Ta2O5 (tantalum pentoxide) in Pbam
functional: r2SCAN meta-GGA
K_0: 23 GPa

Ba2Fe2O5 (dibarium ferrite) in C2/c
functional: r2SCAN+U
m_e*: 29.00 m0

MnHf(SO4)3 in R3c
functional: r2SCAN+U
d ln μ/d ln V of the magnetic moment μ: -0.01
bulk modulus of elasticity: 61.4 GPa

Ba3Ni4Ga4 in I-43m
functional: r2SCAN meta-GGA
bare intraband plasma frequency ħω_p: 2.99 eV
lowest bulk plasmon energy: 11.25 eV
negative of the ratio of the real to the imaginary part of the permittivity at 633 nm: 0.05
percentage of solar radiation absorbed by an opaque slab: 43 %
luminous transmittance of a 10 nm thick film: 28 %
average interband ε₂ between 800 and 2500 nm: 33

RbCdAuSe2 in Cmme
functional: r2SCAN+rVV10
electron m* (∥ b): 0.21 m0
m_e* along a: 0.40 m0
c-axis electron effective mass: 1.2 m0

ScSnMoO6 in P42nm
functional: r2SCAN+U
V_zz at the Sc nucleus: 3.36 ×10²¹ V/m²
asymmetry parameter η of the Sc EFG tensor: 0.68
Sc NQCC (absolute value): 17.9 MHz
highest ν_NQR(Sc): 3.64 MHz
V_zz at the Sn nucleus: 7.36 ×10²¹ V/m²
asymmetry parameter η of the Sn EFG tensor: 0.56

Ag2ScGaSe4 in I-4
functional: HSE06 hybrid DFT
calculated lowest direct bandgap: 2.52 eV
calculated E_gap with SO coupling: 2.44 eV

La4Ir3Ga16 in P4/mmm
functional: r2SCAN meta-GGA
electron occupation of the 4s subshell per gallium atom: 1.1
occupied Ga 4s band center relative to the Fermi level: -6.27 eV
electron occupation of the 4p subshell per gallium atom: 2.0
occupied Ga 4p band center relative to the Fermi level: -3.28 eV

FrSmZnSe3 in Cmcm
functional: HSE06 hybrid DFT
remark: 4f levels left out
calculated band gap E_g: 2.9 eV

LiBa2OsN4 in P21/m
functional: r2SCAN meta-GGA
volume: 17 Å3/atom

KPb2CrBr8 in P2/m
functional: r2SCAN+U+rVV10
net spin moment: 0.0 μB/atom

UFe2B6 in Immm
functional: r2SCAN meta-GGA
net spin moment: 0.0 μB/atom

CuPaS3 in Cmcm
functional: r2SCAN+SOC
r2SCAN-calculated gap including spin-orbit effects: 0.12 eV

K3BiP2S8 in P212121
functional: r2SCAN+rVV10
shear modulus G: 9.6 GPa
Young's modulus (Y): 24.7 GPa
negative ratio of transverse to axial strain: 0.29
crystal density: 2.97 g/cm3
bulk modulus of elasticity: 19.5 GPa
universal elastic anisotropy index: 0.68

Rb2OsO3 in P63/m
functional: r2SCAN+rVV10
calculated lowest direct bandgap: 1.92 eV
calculated E_gap with SO coupling: 1.62 eV

EuIn in P4/mmm
functional: r2SCAN meta-GGA
volume: 31 Å3/atom

Ag13Al2 in P-1
functional: r2SCAN meta-GGA
electron occupation of the 4d subshell per silver atom: 9.8
occupied Ag 4d band center relative to the Fermi level: -4.99 eV
electron occupation of the 3p subshell per aluminum atom: 2.7
occupied Al 3p band center relative to the Fermi level: -3.46 eV

Y12Co6Pd in Im-3
functional: r2SCAN meta-GGA
electron occupation of the 4d subshell per yttrium atom: 2.1
occupied Y 4d band center relative to the Fermi level: -1.55 eV
electron occupation of the 3d subshell per cobalt atom: 8.0
occupied Co 3d band center relative to the Fermi level: -1.79 eV
electron occupation of the 4d subshell per palladium atom: 9.4
occupied Pd 4d band center relative to the Fermi level: -2.70 eV

Mn4Zn5 in I4/mmm
functional: r2SCAN meta-GGA
DOS at E_F: 0.40 per eV per atom

TlSmS2 in R-3m
functional: r2SCAN+rVV10
V_zz at the Tl nucleus: -6.64 ×10²¹ V/m²
asymmetry parameter η of the Tl EFG tensor: 0.00
V_zz at the S nucleus: 1.05 ×10²¹ V/m²
asymmetry parameter η of the S EFG tensor: 0.00
S NQCC (absolute value): 1.76 MHz
highest ν_NQR(S): 0.882 MHz

C14H11EuN2O11 in P-1
functional: r2SCAN+rVV10
volume: 10 Å3/atom

Rb3TlTh2S6 in C2/m
functional: r2SCAN+rVV10
m_e*: 0.98 m0

Al2AmCmO6 in Imm2
functional: r2SCAN meta-GGA
fully spin-polarised energy range at the top of the valence band: 1.12 eV
energy separation between the spin-up and spin-down conduction band minima: 2.68 eV

MgTiO3 (magnesium titanate) in P-1
functional: r2SCAN meta-GGA
nearest-neighbour Ti–O distance: 1.76 angstrom
nearest-neighbour Mg–O distance: 1.96 angstrom